formula & symmetry & system & functional & result \\
\hline
NaBiO$_2$ (001) surface & C2/c & slab thickness = 4.8 Å & PBE & ionization potential 4.76 eV \\
Ga3PAsSb & P3m1 & (11-20) surface, 8.0 Å film & MACE-MPA-0 (machine-learned potential) & γ$_{surf}$ 0.47 J/m2 \\
GaAlSb2 & Pm & In substituting for Ga (site 2 of 3), 1 in 6 & HSE06@PBE & theoretical width of the largest electronic gap close to E$_F$ 1.003 eV; theoretical ε(lowest unoccupied) − ε(highest occupied) 1.003 eV \\
CdHg$_5$S$_6$ & Pm & substitutional Al on the Hg site (site 3 of 5), doped with 10% aluminum & PBE & lattice constant a 7.273 Å; lattice constant b 4.228 Å; c lattice constant 10.34 Å; mean dopant-site bond length (CN = 4) 2.331 Å; relative change in volume per atom -0.982 % \\